MgCd3Hg3Te7 (R3m, rhombohedral), biaxial ε∥ = +1%, (0001) plane by PET-OMat-S (machine-learned potential) -> volume per atom 36.8 Å3/atom